Calculated properties

DFT-PBEsol predicts that monoclinic BiSO3F in P2_1/m, no. 11 has an electron band mass of 0.69 m₀.
DFT-r2SCAN predicts that monoclinic Cd3Zn2Te5 in Cm, no. 8 has an electron band mass of 0.10 m₀.
DFT-PBEsol gives orthorhombic Ba6HfZr3O14 in Amm2, no. 38 an electron band mass of 0.52 m₀.
DFT-r2SCAN predicts that monoclinic Cu2CoIrS4 in Pm, no. 6 (remark: doubtful) has an electron band mass of 0.52 m₀.
rVV10 gives a freestanding sheet of monoclinic Ga2TeSe in C2/m, no. 12 (2-layer) an electron band mass of 0.13 m₀.
DFT-r2SCAN predicts that BaSr5O6 in C2/m (remark: doubtful) has an electron band mass of 0.51 m₀.
r2SCAN+D3(BJ)-ATM predicts that AlPSiS in P3m1 has an electron band mass of 0.54 m₀.
vdW-DF3-opt1 gives LiNbOsSn in F-43m an electron band mass of 0.37 m₀.
DFT (LDA) gives monoclinic HgZn4S2Te3 in Cm, no. 8 an electron band mass of 0.06 m₀.
DFT-PBEsol predicts that Na2NiSe2 in Cmc21 has an electron band mass of 0.60 m₀.
r2SCAN+rVV10 gives trigonal SrSbAsO6 in P312, no. 149 an electron band mass of 0.42 m₀.
r2SCAN+D3(BJ) gives Hf2Zr2S7Se in Cm (remark: doubtful) an electron band mass of 0.63 m₀.